Calculated properties

## cubic TiN in Fm-3m, cubic, free-standing (100) slab, 1.06 nm thick,, 5-atomic-layer slab, ordered H adsorption on the top side at a coverage of 5.6 × 10¹⁴ atoms/cm²
r2SCAN results
remark: the adsorbed layer is unstable against desorbing as molecules
adsorbate height h_H measured from the film's topmost atom: 1.72 Å
closest contact distance from adsorbed hydrogen to any titanium atom: 1.72 Å